Simulation summary

compound  symmetry  system  method  remark  result
Mg7In2  P-31m, No. 162  -  GAM  -  enthalpy of formation 0.0 eV per atom
(100) CaSnS2 surface  P4/nmm, No. 129  slab thickness = 8.1 Å  HSE06  -  surface energy γ 0.3 J m-2
Sr2Fe3O3Se2  Pbam, No. 55  Sb(Se) center, substituted fraction x = 1/8  MS1  -  DOS near E_F (about ±0.4 eV) 0.192 states/eV per atom; spin polarization near E_F 12.58 %; net spin magnetic moment per cell 45 μ_B; maximum local spin moment 3.543 μ_B
Sc3InGaN5  Imm2, No. 44  -  r2SCAN  -  directionally averaged hole effective mass (harmonic mean) 0.519 mₑ
NiPdPt6Ge4  Pm, No. 6  -  PBEsol  doubtful: it relaxed to a cell whose proportions differ from the given one's by over 8%  DOS near E_F (about ±0.4 eV) 0.335 states/eV per atom; G_VRH 40.07 GPa; aggregate Young's modulus Y (VRH) 112.3 GPa; highest Gamma-point phonon wavenumber of the calculated cell 277.9 cm^-1; enthalpy of mixing ΔH_mix from the Pmc21 end members PdPt3Ge2 and NiPt3Ge2 3.275 meV/atom; ν_H 0.401
FrRbK2Cl4  P2/m, No. 10  -  r2SCAN  -  bulk modulus B 17 GPa
Zr3SiN  Cmcm  -  HSEsol  -  DOS near E_F (about ±0.2 eV) 0.364 states/eV per atom
InGa5P6  P2, No. 3  neutral V(P) center (next to 3 Ga and 1 In), 24-atom host supercell, chemical potentials taken from the elemental phases  HSE06  doubtful: it includes the strain energy of another functional's geometry  formation energy 3.2 eV
Nb2PtNi  P4/mmm, No. 123  neutral V(Pt) center, 32-atom host supercell, chemical potentials taken from the elemental phases  HSE06  doubtful: it includes the strain energy of another functional's geometry  formation energy 4.3 eV
AgInTe2  I-42d, No. 122  Rh(Ag) center, substituted fraction x = 1/10  r2SCAN+D3(BJ)  -  substitutional energy 1.3 eV
LaY4In5  P4/mmm, No. 123  Sc(Y) center (site 1 of 2), substituted fraction x = 1/16  PBEsol  -  substitutional energy 0.2 eV
TiNbCN  P4mm  -  PBEsol  -  DOS near E_F (about ±0.4 eV) 0.401 states/eV per atom